{"compound": "Sc4HfN5", "space_group": "Immm", "system": "(010) surface, 6.7 Å film", "method": "r2SCAN+SOC", "remark": "doubtful", "work function [eV]": 2.16}
{"compound": "SrMgZn(100) slab", "space_group": "P4/nmm", "system": "9.0 Å thick layer", "method": "PBEsol", "work function [eV]": 2.94}
{"compound": "LaZnSi(11-20) slab", "space_group": "P-6m2", "system": "16.7 Å thick layer", "method": "r2SCAN+SOC", "work function [eV]": 3.45}
{"compound": "HfTiN2(11-20) slab", "space_group": "P6_3/mmc", "system": "7.7 Å thick layer", "method": "PBEsol", "work function [eV]": 3.47}
{"compound": "CaAuInGa", "space_group": "Cmc21", "system": "(010) surface, 15.8 Å film", "method": "LDA", "work function [eV]": 2.94}
{"compound": "HfTi3C2N2(11-20) slab", "space_group": "R3m", "system": "7.7 Å thick layer", "method": "r2SCAN+SOC", "work function [eV]": 3.33}
{"compound": "V3W", "space_group": "Cmcm", "system": "(001) surface, 8.5 Å film", "method": "LDA", "work function [eV]": 4.62}
{"compound": "Ti8Nb(001) slab", "space_group": "I4/mmm", "system": "8.0 Å thick layer", "method": "r2SCAN+SOC", "work function [eV]": 4.04}
{"compound": "MgMnRhPt", "system": "film, in (110) orientation,, with a thickness of about 9 Å", "method": "PBEsol", "work function [eV]": 4.47}
{"compound": "BaLaAu4", "space_group": "P6/mmm", "system": "(11-20) surface, 7.1 Å film", "method": "SOGGA", "work function [eV]": 3.46}
{"compound": "SrCa2Au3", "space_group": "P4/mmm", "system": "(110) surface, 7.7 Å film", "method": "r2SCAN+SOC", "work function [eV]": 2.78}
{"compound": "Zr3RhGa5", "space_group": "P-62m", "system": "(10-10) surface, 11.4 Å film", "method": "HSE06", "work function [eV]": 3.62}
{"compound": "Ni3Au2CuSn6", "space_group": "P-3m1", "system": "(10-10) surface, 3.5 Å film", "method": "LDA", "work function [eV]": 4.48}
{"compound": "Pt4Pd4Bi(100) slab", "space_group": "I4/mmm", "system": "4.2 Å thick layer", "method": "PBEsol", "work function [eV]": 5.00}
{"compound": "ScCr2Te4", "space_group": "C2/m", "system": "(110) surface, 11.3 Å film", "method": "TM", "work function [eV]": 4.69}
{"compound": "beta-ThSi2(11-20) slab", "system": "12.3 Å thick layer", "method": "HISS", "work function [eV]": 3.65}